Simulation summary

BeGd2EuO5 (P21/c); r²SCAN; conduction-band density-of-states effective mass: 2.4 m_e; Nc at 300 K: 9.4e+19 cm⁻³; ΔE to next CB (same spin): 0.00 eV; E_CBM(opposite spin) − E_CBM: 0.14 eV; hole DOS effective mass: 25 m_e; valence-band effective DOS at 300 K: 3.1e+21 cm⁻³
C30H26MnN4O4S2 (P-1); r2SCAN+rVV10; conduction-band density-of-states effective mass: 7.0 m_e; Nc at 300 K: 4.6e+20 cm⁻³; ΔE to next CB (same spin): 0.02 eV; E_CBM(opposite spin) − E_CBM: 0.02 eV; hole DOS effective mass: 12 m_e; valence-band effective DOS at 300 K: 1e+21 cm⁻³
C12H14N2O3 (P-1); r2SCAN+rVV10; conduction-band density-of-states effective mass: 9.7 m_e; Nc at 300 K: 7.6e+20 cm⁻³; energy separation between the two lowest conduction bands: 0.00 eV; hole effective mass mh*: 12 m_e; hole DOS effective mass: 12 m_e; valence-band effective DOS at 300 K: 1.1e+21 cm⁻³
C14H12Br2O6Zn (C2/c); r2SCAN+rVV10; conduction-band density-of-states effective mass: 6.2 m_e; Nc at 300 K: 3.8e+20 cm⁻³; energy separation between the two lowest conduction bands: 0.00 eV; hole effective mass mh*: 6.1 m_e; hole DOS effective mass: 14 m_e; valence-band effective DOS at 300 K: 1.4e+21 cm⁻³
YKGe2Cl8 (P-1); r2SCAN+rVV10; conduction-band density-of-states effective mass: 2.6 m_e; Nc at 300 K: 1e+20 cm⁻³; energy separation between the two lowest conduction bands: 0.14 eV; hole effective mass mh*: 1.7 m_e; hole DOS effective mass: 2.5 m_e; valence-band effective DOS at 300 K: 1e+20 cm⁻³
Al2InN3 (Cc); r²SCAN; conduction-band density-of-states effective mass: 0.25 m_e; Nc at 300 K: 3.2e+18 cm⁻³; energy separation between the two lowest conduction bands: 2.73 eV; hole effective mass mh*: 1.7 m_e; hole DOS effective mass: 3.7 m_e; valence-band effective DOS at 300 K: 1.8e+20 cm⁻³
C8H8Cl2N4 (P-1); r2SCAN+rVV10; conduction-band density-of-states effective mass: 4.7 m_e; Nc at 300 K: 2.6e+20 cm⁻³; energy separation between the two lowest conduction bands: 0.20 eV; hole effective mass mh*: 3.5 m_e; hole DOS effective mass: 3.2 m_e; valence-band effective DOS at 300 K: 1.4e+20 cm⁻³
MgI2 (R-3m); r2SCAN+rVV10; conduction-band density-of-states effective mass: 0.92 m_e; Nc at 300 K: 2.2e+19 cm⁻³; energy separation between the two lowest conduction bands: 1.70 eV; hole effective mass mh*: 1.2 m_e; hole DOS effective mass: 3.0 m_e; valence-band effective DOS at 300 K: 1.3e+20 cm⁻³
Pd2CoK2O6 (C2/m); r2SCAN+U; conduction-band density-of-states effective mass: 3.6 m_e; Nc at 300 K: 1.7e+20 cm⁻³; ΔE to next CB (same spin): 0.42 eV; E_CBM(opposite spin) − E_CBM: 0.01 eV; hole effective mass mh*: 14 m_e; hole DOS effective mass: 9.8 m_e
Hg2NaCs3F8 (P-3m1); r²SCAN; conduction-band density-of-states effective mass: 0.74 m_e; Nc at 300 K: 1.6e+19 cm⁻³; energy separation between the two lowest conduction bands: 1.07 eV; hole effective mass mh*: 11 m_e; hole DOS effective mass: 14 m_e; valence-band effective DOS at 300 K: 1.4e+21 cm⁻³
NiO2H2 (Cm); r2SCAN+U; conduction-band density-of-states effective mass: 0.51 m_e; Nc at 300 K: 9e+18 cm⁻³; ΔE to next CB (same spin): 0.40 eV; hole effective mass mh*: 2.5 m_e; hole DOS effective mass: 4.5 m_e; valence-band effective DOS at 300 K: 2.4e+20 cm⁻³
CsRbNpBr6 (P-31c); r2SCAN+rVV10; conduction-band density-of-states effective mass: 19 m_e; Nc at 300 K: 2e+21 cm⁻³; ΔE to next CB (same spin): 0.00 eV; E_CBM(opposite spin) − E_CBM: 0.58 eV; hole effective mass mh*: 8.0 m_e; hole DOS effective mass: 6.6 m_e